Cd3Se2Te (Immm) was studied in GGA-PBE, where its formation energy from the elements equals -0.4 eV atom⁻¹.